When hexagonal MoTe2(0001) on top of trigonal Pr2O3(0001) is calculated with r2SCAN+rVV10, the work of separation (WoS) is 0.371 J/m^2, the shortest film–substrate distance is 3.28 Å and the interface dipole Δ is 0.00673 eV.